NbS4Se2W2 (space group No. 8), freestanding sheet, 2 ML; rev-vdW-DF2 (remark: doubtful); workfunction: 5.99 eV
NiPd (space group No. 166), (11-20) surface, d_slab = 5.4 Å; PBEsol; workfunction: 4.81 eV
WMo (space group C2/m), (100) surface, 13.3 Å film; vdW-DF-cx; workfunction: 4.37 eV
hexagonal close-packed ruthenium metal, (0001) surface, d_slab = 6.4 Å; r2SCAN; workfunction: 4.98 eV; vs measured: work function 5.52 eV (single crystal, (0001) face, photoemission)
AlAu2Mg (space group No. 194), (10-10) surface, d_slab = 11.5 Å; PBE; workfunction: 4.16 eV
PtNiGeSi (space group Pmc21), (010) surface, 11.9 Å film; PBEsol; workfunction: 4.83 eV
PdTa2Se5, sheet; WC; workfunction: 5.09 eV
nickel monosilicide, (001)-oriented film, thickness ≈ 11 Å, Pd substituted for the outermost Ni; r2SCAN; workfunction: 4.57 eV
MnS2 (space group Fd-3m), (001) surface, 9.3 Å film; LDA; workfunction: 5.43 eV
Cr2NiTe4 (space group No. 12), (001) surface, d_slab = 11.9 Å; WC; workfunction: 4.58 eV
Ga3Zr (space group No. 139), (100) surface, d_slab = 3.9 Å; PBEsol; workfunction: 3.97 eV
YCl (space group R-3m), sheet, 2 layers; LDA; workfunction: 5.05 eV